{"compound": "Sc3Rh2PdGa3", "space_group": "P-62m", "system": "(10-10) surface, 6.2 Å film", "method": "DFT-PBEsol", "specific surface energy [J/m²]": 1.8}
{"compound": "tetragonal Ta3Mo3C4(110) slab", "space_group": "P4mm", "system": "6.6 Å slab", "method": "DFT-PBEsol", "specific surface energy [J/m²]": 2.0}